DFT results

Al3PSb2 in P3m1, Ge substituting for P (site 2 of 2), 1 in 8
functional: DFT-r2SCAN
substitution energy: 1.57 eV

LaIr3Zn2 in P6/mmm, neutral B at an interstitial site, 36-site supercell
functional: DFT-PBEsol
density of states within about 0.4 eV of the Fermi level: 0.716 states/eV per atom

ZrCo4Ge6 in I-42m
functional: HISS
density of states within about 0.4 eV of the Fermi level: 0.376 states/eV per atom

W4STe7 in Pm, neutral W vacancy (site 3 of 4), 24-atom cell, chemical potentials of the pure elements
functional: rVV10
formation energy: 2.13 eV

L12 titanium trialuminide, Co atom occupying a Ti lattice site, 1 of 8 replaced
functional: r²SCAN+rVV10
density of states within about 0.4 eV of the Fermi level: 0.455 states/eV per atom

LaPd2Ga in R-3m, (11-20) surface, 8.8 Å film
functional: DFT-HSE06
remark: doubtful: it includes the strain energy of another functional's geometry
surface energy: 1.15 J/m2

strontium zirconium trioxide in Pnma, In atom occupying a Zr lattice site, 1 of 8 replaced
functional: DFT-r2SCAN
lattice constant a: 5.845 Å
lattice constant b: 8.221 Å
lattice constant c: 5.796 Å
mean distance from the doped site to its 6 nearest neighbours: 2.146 Å
change in volume per atom: 0.275 %

MgNi2Pd2Ag4 in Immm
functional: BEEF-vdW
density of states within about 0.4 eV of the Fermi level: 1.023 states/eV per atom
energy of mixing from MgPd4Ag4 and MgNi4Ag4 in the I4/mmm structure: 18.73 meV/atom

ScHfIrRh in F-43m, neutral Rh vacancy, 32-atom cell, chemical potentials of the pure elements
functional: r²SCAN+SOC
remark: doubtful: it includes the strain energy of another functional's geometry
formation energy: 1.36 eV

Ba2Pt8As in Cm, La atom occupying a Ba lattice site, 1 of 6 replaced
functional: DFT-r2SCAN
density of states within about 0.4 eV of the Fermi level: 0.466 states/eV per atom

Rb2ThSnS4 in P2/m, neutral Rb vacancy (site 1 of 2), 32-atom cell, from the pure elements
functional: DFT-HSE06
remark: doubtful: it includes the strain energy of another functional's geometry
formation energy: 2.63 eV

Ba2CoPtO6 in Fm-3m, Fe atom occupying a Co lattice site, 1 of 4 replaced
functional: r²SCAN+rVV10
remark: not the ground state; doubtful: the run may have ended in a false, metastable or unconverged electronic or spin state
substitution energy: -1.69 eV